DFT results

diamond cubic Si (Fd-3m), Ar migration by the interstitial mechanism, path: the lowest for long-range travel, charge 0 | DFT (r2SCAN) (remark: a rival form or path lies close; this method missed its lab check) | volume of migration, defined as +∂E_m/∂p: -0.4 Å3 | dE_m/dε for in-plane biaxial strain, (001) plane (ε > 0 in tension): 3 meV/% | minimum strain derivative of the migration barrier over orientations, uniaxial stress along [110] (tensile strain positive): -77 meV/% | (∂E_m/∂ε)_max over orientations, uniaxial stress along [110], tension positive: 79 meV/%